## Cd4TeSe3 [Pmm2], Te on Cd's site, site 1a at 0 0 0, in the growth that favours it most
r2SCAN+rVV10 with HSE06 band edges results
energy of defect formation with the Fermi level at the gap centre: 1.64 eV

## Sc2Sr3O6 [I4/mmm, No. 139], Sr vacancy, at (0, 0, 0.18) on a 4e lattice site
r2SCAN with HSE06 band edges results
remark: further charges may be stable
unpaired electron number in the q = -1 state: 1
unpaired electron number in the q = -2 state: 0.00

## BeCu2SiS4 [I-42m, No. 121], Be on the Cu site
r2SCAN with HSE06 band edges results
unpaired electron number in the q = +1 state: 0.00
unpaired electron number in the q = 0 state: 1
unpaired electron number in the q = -1 state: 0.00

## Mn3Ge5(103) [P-4n2, No. 118], Ge termination above Ge and Ge
DFT (r2SCAN) results
work function Φ: 4.72 eV

## tetragonal LiBO2, Mn substitutional on Li
r2SCAN with HSE06 band edges results
remark: further charges may be stable
luminescence band width at 300 K for capture of a hole by the defect with charge 0: 0.81 eV

## PbC12N4H10Br2 [P-1, No. 2]
r2SCAN+rVV10 results
calculated single-layer band gap: 0.88 eV
calculated monolayer direct band gap: 0.97 eV
calculated Eg (monolayer, with SOC): 0.85 eV

## Ag2B2SeS3 [C2], B vacancy
hybrid DFT (HSE06) results
remark: further charges may be stable
(+/-) charge transition level above the VBM: 0.65 eV
(+/-) charge transition level below the CBM: 2.10 eV
(-/2-) charge transition level above the VBM: 1.08 eV
(-/2-) charge transition level below the CBM: 1.66 eV
(2-/3-) charge transition level above the VBM: 1.21 eV
(2-/3-) charge transition level below the CBM: 1.53 eV

## molybdenite (MoS2) [P6_3/mmc, No. 194], Mo vacancy adjacent to a H interstitial defect
hybrid DFT (HSE06) results
remark: v_Mo–H_i(-3) may not be converged
binding energy of the complex ((V_Mo–H_i)³⁻ formed from V_Mo²⁻ + H_i⁻, positive = bound): 1.91 eV

## beta-Ga2O3 [C2/m], Ge on Ga's site next to a vacancy of Ga
DFT (r2SCAN) results
metastable (0/-) charge transition level above the VBM: 0.79 eV
metastable (-/2-) charge transition level above the VBM: 0.73 eV

## GaIrSrBa [R3m, No. 160]
r2SCAN+rVV10 results
density of states at the Fermi level with spin-orbit coupling: 0.57 per eV per atom

## GeO2, Al migration by the interstitial mechanism, rutile, charge +3
hybrid DFT (HSE06) results
remark: this method missed its lab check
migration energy Em parallel to [0 0 1]: 0.53 eV

## gamma-Mg2SiO4, Si on the Mg site
r2SCAN with HSE06 band edges results
(2+/0) charge transition level above the VBM: 5.12 eV
(2+/0) charge transition level below the CBM: 1.87 eV
(0/-) charge transition level above the VBM: 6.72 eV
(0/-) charge transition level below the CBM: 0.27 eV

## Al2Co3Si(100) [P4/mmm, No. 123], a half-occupied layer of Al2Si termination above 3 Co
DFT (r2SCAN) results
outward relaxation of surface Al atoms relative to the slab center: -0.14 Å
outward relaxation of surface Si atoms relative to the slab center: -0.29 Å

## Os2Mg4LiH13 [P6_3/mmc, No. 194], native Mg interstitial, in equilibrium with the host's decomposition products
r2SCAN with HSE06 band edges results
remark: further charges may be stable
formation energy at the VBM for charge state +2: -5.38 eV
formation energy at the VBM for charge state 0: 2.19 eV

## monoclinic ZrO2 [P21/c], interstitial Cr
hybrid DFT (HSE06) results
remark: further charges may be stable
ZPL (e⁻ capture at q = +3): 3.05 eV
structural relaxation energy after a defect of charge +3 captures an electron: 1.51 eV
avg. phonon energy (e⁻ capture at q = +3): 56 meV
lower bound on the Huang–Rhys factor S for electron capture in charge state +3: 26.9
classical barrier for nonradiative electron capture in the +3 charge state: 0.39 eV
emission maximum assuming radiative electron capture by a center of charge +3: 1.54 eV

## InMgYS4 [Imma, No. 74], In vacancy
hybrid DFT (HSE06) results
remark: further charges may be stable
(3+/+) charge transition level above the VBM: 1.03 eV
(3+/+) charge transition level below the CBM: 0.69 eV
(+/3-) charge transition level above the VBM: 1.50 eV
(+/3-) charge transition level below the CBM: 0.22 eV